First-principles data

When initially clean GaN(10-10) with 9.1 adsorbed HF molecules per nm² (0.99 nm² cell) is calculated with HSE06//r2SCAN+rVV10 (remark: a rebuilt layer, which a real surface needn't reach), the surface-modification-induced change in vacuum level relative to the electrostatic potential at the slab center is 0.61 eV.

We ran rev-vdW-DF2//r2SCAN+rVV10 on the reaction SiH4(g) → SiH3* + H* (dissociative adsorption; SiH3 goes to the Ge atom and H to the Si atom) at two bonded surface atoms (bare Si and bare Ge) on otherwise H-passivated Si(110) surface (1.25 nm² cell) (remark: not checked against measurements) and found that its ΔE_ads before reaction (negative if bound) is -0.32 eV and its energy of reaction, from isolated reactants to product is -1.77 eV.

When an Ir dopant on a Hf site (Ir_Hf) in HfO2 (Pca21, orthorhombic) is calculated with r2SCAN with HSE06 band edges (remark: spin-orbit coupling matters here, and is left out; less sure for a partly filled d or f shell; the host's gap may be too narrow), the transition level ε(-1/-3) measured from the VBM is 4.02 eV and the transition level ε(-1/-3) measured down from the CBM is 2.07 eV.

We ran r2SCAN ΔSCF on r2SCAN+rVV10 geometries on a C atom (in C4H10Ga; bonded to 2 H, C and Ga) of reacted GaEt3 (split into C4H10Ga (on Si and Ti) and C2H5 (on Si and Ti)) on TiSi2(001) (Strukturbericht C54, clean surface) (coverage 0.64 per nm²) (remark: its lab check passed, but had no case like this; the thin slab distorts; the surface is metastable, as it has a lower form; other products may be lower) and found that its BE(C 1s) relative to the Fermi edge with single-line experimental calibration is 284.55 eV.